We ran r2SCAN+rVV10 on Ba8P5At in I-4, no. 82 and found that its splitting of the top two valence bands is 0.01 eV.

When mercury(II) chloride in Pnma, no. 62 is calculated with r2SCAN+rVV10, the splitting of the top two valence bands is 0.00 eV.

When C14H12F2N2O3 in P-1 is calculated with r2SCAN+rVV10, the splitting of the top two valence bands is 0.01 eV.

We ran r2SCAN on Ti2Pt2GaSb in I-42d and found that its splitting of the top two valence bands is 0.00 eV.

We ran r2SCAN on Hg2NaF5 in Cmcm, no. 63 and found that its splitting of the top two valence bands is 0.12 eV.

When BaCa3C4O12 in R32, no. 155 is calculated with r2SCAN, the splitting of the top two valence bands is 0.24 eV.

We ran r2SCAN+rVV10 on C7H8O2 in P21/c, no. 14 and found that its splitting of the top two valence bands is 0.00 eV.

We ran r2SCAN+rVV10 on Cs3Ca2Br3Cl4 in Immm and found that its splitting of the top two valence bands is 0.07 eV.

We ran r2SCAN+rVV10 on Cu2RbSbBr6 in R-3, no. 148 and found that its splitting of the top two valence bands is 0.00 eV.

We ran r2SCAN on ScAcGeO5 in C2/c, no. 15 and found that its splitting of the top two valence bands is 0.03 eV.

When Mg2SiO4 in P-3m1 is calculated with r2SCAN, the splitting of the top two valence bands is 0.36 eV.

When C2H4K2N8O2 in P21/c, no. 14 is calculated with r2SCAN+rVV10, the splitting of the top two valence bands is 0.00 eV.

We ran r2SCAN on AgAuF4 in Fddd and found that its splitting of the top two valence bands is 0.00 eV.

When C10H9N3OS in P-1 is calculated with r2SCAN+rVV10, the splitting of the top two valence bands is 0.06 eV.

We ran r2SCAN on GaKP4O12 in C2/m, no. 12 and found that its splitting of the top two valence bands is 0.05 eV.

When PbTlTeI in R3m, no. 160 is calculated with r2SCAN+rVV10, the splitting of the top two valence bands is 1.08 eV.